First-principles data

We ran HSE06+rVV10 on r2SCAN+rVV10 geometries on one Ti atom adsorbed on 2% biaxially tensile-strained free-standing pristine monolayer h-BN (landing site, 72 atoms in the sheet supercell) and found that its highest occupied eigenvalue aligned to the electrostatic vacuum potential on the atom's side is -3.51 eV and its energy of the lowest unoccupied state referenced to the atom-side vacuum level is -1.77 eV.

When Rh(cod)Cp adsorbed on Rh(111) precovered with 1.3 (Cp) per nm² (1.57 nm² cell, cod: 1,5-cyclooctadiene) is calculated with rev-vdW-DF2 (remark: this method missed its lab check on clean surfaces), the formation energy (against Rh(cod)Cp(g)) is -1.18 eV and the change in adsorbate binding energy from the clean surface (positive = weakened, negative = strengthened) is 0.36 eV.

We ran DD-PBE0 on HSE06 geometries on a Si vacancy in zircon-type HfSiO4 (charge -1, spin 1/2, about C1 symmetry, nucleus: Hf with 8 O at 2.08 to 2.26 Å, 3.08 Å from the atom with the most spin) (remark: the isotropic part lacks core polarization) and found that its isotropic component of the ¹⁷⁷Hf hyperfine tensor is -4.61 MHz and its axial part (A∥ − A_iso)/2 of the ¹⁷⁷Hf hyperfine tensor is 0.53 MHz.

We ran optB88-vdW//r2SCAN+rVV10 on the reaction O-[C3H9Si]* + Ru(EtCp)2 → O-Ru(EtCp)* + [C3H9Si]EtCp (Ru(EtCp)2 = bis(ethylcyclopentadienyl)ruthenium) at a full inhibitor layer of (dimethylamino)trimethylsilane (bound by SiMe3(NMe2) + H* → SiC3H9* + C2H7N; 3.4 per nm²), less one molecule per cell, on amorphous TiO2 with 4.1 OH/nm² (A = 1.46 nm² per cell) (remark: not checked against measurements; one patch of a glass that a learned potential made) and found that its energy of the transition state with respect to the separated reactants is 2.94 eV, its activation energy E_a referenced to the adsorbed state is 4.15 eV, its reaction energy with the products still adsorbed, referenced to the separated reactants is 1.90 eV and its overall reaction energy, separated reactants to separated products is 2.56 eV.

When RuO4 adsorbed on a full inhibitor layer of acetic acid (bound by AcOH + NH2* → C2H3O2* + NH3; 4.3 per nm²) on amorphous Si3N4 film surface with NH2 and NH site densities of 4.3 and 4.3 nm⁻², respectively (A = 1.16 nm² per cell) is calculated with transition-state theory on r2SCAN+rVV10 (remark: not checked against measurements; one patch of a glass that a learned potential made; the slab has a lower form; with estimated vibrations), the E_a(molecular desorption, 250 °C) in the Arrhenius rate law is 0.55 eV, the log10 of the pre-exponential factor for molecular desorption in s⁻¹ at 250 °C is 15.4, the decadic logarithm of the molecular desorption rate constant in s⁻¹ at 150 °C is 8.8, the decadic logarithm of the molecular desorption rate constant in s⁻¹ at 250 °C is 10.1 and the decadic logarithm of the molecular desorption rate constant in s⁻¹ at 350 °C is 10.9.

When Lu3Ni8Al in P63/mmc (geometry optimized at the r²SCAN level) is calculated with LAK, the average Fermi velocity is 2.21 ×10⁵ m/s.

We ran HSE06 (relaxed in HSE06) on F on O's site in amorphous In-Ga-Zn oxide (In:Ga:Zn = 3:2:1) (at an O site originally bonded to Ga at 1.89 Å, Zn at 1.94 Å, In at 2.18 Å, In at 2.49 Å) (remark: a learned potential made the glass; not checked against measurements; one site in one model) and found that its V_O filling energy per ½F2 (charge 0 vacant, +1 occupied, ε_F at the CBM, negative if energy is released) is -4.61 eV and its V_O filling energy per ½F2 (charge +2 vacant, +1 occupied, ε_F at the CBM, negative if energy is released) is -4.75 eV.

When SiH2I2(ads) → SiHI2(ads) + H(ads) on Si-terminated PtSi(011) (axes b < a < c) is calculated with optB88-vdW//rev-vdW-DF2 (remark: the same calculation in rev-vdW-DF2 missed its lab check; the barrier may be too low, as DFT didn't follow the whole path), the intrinsic activation energy of the surface step, from the adsorbed reactant is 0.46 eV and the TS energy vs. gas-phase reactant is -0.21 eV.

When Cl loss from SiCl4* to give SiCl3* and Cl* on Si-terminated C49-TiSi2(021) (a axis shortest, b axis longest) is calculated with RPBE//rev-vdW-DF2 (remark: DFT didn't follow the whole path; the reactant is unbound in this method, so this means little), the intrinsic activation energy of the surface step, from the adsorbed reactant is 0.99 eV.

When [Al(SO4)(H2O)5]⁺ in aqueous solution (octahedral, singlet, ligand bound by 1 sulfuryl O; ligand, in any protonation state: sulfate) is calculated with B3LYP-D4/C-PCM with no outer waters, the highest vibrational wavenumber in the harmonic approximation is 3806 cm⁻¹.

When the gas-phase dissociation InMe2(O2CH) → InMe2 + O2CH is calculated with r2SCAN-D4//ωB97X-D3(BJ) (remark: not checked against measurements), the bond dissociation energy (BDE) at 0 K is 4.37 eV.

When Mn on the Ga site in InGaZnO4 in P2/m (cation-ordered structure, total magnetic moment 2 μB for q = +2 and 3 μB for q = +1) is calculated with DFT (r2SCAN) (remark: one charge would lose its carrier to a band; this method missed its lab check), the ε(2+/+) − E_v is -0.11 eV and the E_c − ε(2+/+) is 1.90 eV.

When the reaction Ti(N(CH3)2)(Cp)* → Ti(N(CH3)2)* + (Cp)* on N/Ti-terminated TiN(100) is calculated with rev-vdW-DF2, the d_TS(Ti-C), breaking bond is 4.17 Å, the magnitude of the TS imaginary frequency with the slab atoms held fixed is 57 cm⁻¹, the Bader charge on the adsorbate in the transition state (net) is -0.09 e and the zero-point vibrational energy correction to the forward reaction barrier is -0.07 eV.

We ran r2SCAN+rVV10//rev-vdW-DF2 on cleavage of iodine from surface-bound SiIN(CH3)2, with SiN(CH3)2 and I both staying adsorbed, on tetragonal WSi2(112) terminated by silicon (remark: not checked against measurements) and found that its reaction energy for separately adsorbed reactants and products is -0.11 eV.

When the reaction Si-O + HF → Si-F + H-O of one molecule with one Si-O bond in phosphosilicate glass with one P to eight Si (modelled as Si32P4O74) (at one 1.62 Å bond picked for a low transition state, with the attacked Si bonded to 4 O, and the leaving O to 2 Si at an angle of 132° to the bond) is calculated with r2SCAN+rVV10 (remark: barely checked against measurements; the glass is a bond-switching model; probably about 0.2 eV too low, to judge by coupled cluster on molecules), the E_TS (vs. free gas + empty glass) is 0.43 eV and the E_a (from the molecule's lowest state next to the bond) is 1.08 eV.

When the vapor-phase conversion of InF3 and AlCl3 into InClF2 and AlCl2F by exchange of ligands is calculated with PW6B95-D3(BJ)//ωB97X-D3(BJ) (remark: not checked against measurements), the molar reaction enthalpy Δ_rH at T = 298 K is -85.8 kJ mol⁻¹.